DFT results

DFT-PBEsol run on zinc-blende InSb (space group F-43m), +2% biaxial strain in the (111) plane, other dimensions held finished: E(ε) − E(0) = 7.463 meV per atom, mean in-plane stress (negative in compression) = 1.883 GPa